First-principles data

[DFT (PBEsol)] Co [Fm-3m, No. 225]: net moment = 1.63 μB per atom [measured: saturation moment per atom 1.7 μB (fcc, approximate value)]
[DFT (LDA)] LuVIn [Fmm2, No. 42]: net moment = 0.00 μB per atom
[DFT (r2SCAN)] rhombohedral Th₂Co₁₇: net moment = 1.36 μB per atom [measured: saturation moment per atom 1.27 μB (Th2Zn17 type, 0 K)]
[DFT (PBEsol)] TiBiRu₂O₆ [R3, No. 146], +3% biaxial strain parallel to (11-20), zero out-of-plane strain: net moment = 0.10 μB per atom
[PBE+U] GdScS₃ [Pnma, No. 62]: net moment = 1.40 μB per atom
[vdW-DF] LiAsCr₄O₈ [I-4m2, No. 119]: net moment = 0.00 μB per atom
[mBJ] Sr₂SnMnO₆ [P-3m1, No. 164] (remark: not the ground state): net moment = 0.30 μB per atom
[hybrid DFT (HSE06)] CrPtTe₄ [P2/m, No. 10]: net moment = 0.47 μB per atom